Computed values

| compound | space group | method | result |
|---|---|---|---|
| SnNiSbO6 | C2/c | r²SCAN+U | electron effective mass for density of states calculations 7.0 m_0; 300 K effective density of conduction-band states NC 4.7e+20 per cm³; CB1–CB2 separation within the CBM spin channel 0.00 eV; hole mass 3.5 m_0; valence-band density-of-states effective mass 6.5 m_0; effective density of states in the valence band at 300 K 4.1e+20 per cm³ |
| kyanite (Al2SiO5) | P-1 | r2SCAN | hole effective mass at 8° from the normal to the ac plane 1.7 m_0; effective mass of holes at 39° to the a-axis 3.2 m_0; hole effective mass mh* at 38° from [001] 4.9 m_0 |